LDA gives a neutral N interstitial defect in TiV3C2P2 (P3m1) (32 atoms/cell) a density of states within about 0.4 eV of the Fermi energy of 0.450 states/eV per atom.